First-principles data

* Si(111) covered by 1 ML H (one per top Si atom), etch step (*Si)SiF3 + H2O(g) → *SiH + SiF3(OH)(g) (H2O breaking the last Si-Si back bond; once the site has reacted with 2 HF), cell area 1.15 nm²: ωB97M-V//r2SCAN+rVV10 (remark: not checked against measurements) adsorption energy before reaction (negative if bound) -0.22 eV, ΔE (separated reactants → separated products) -1.36 eV, energy of the adsorbed products relative to the separated reactants, before desorption -1.75 eV, reaction energy of the product desorption step 0.39 eV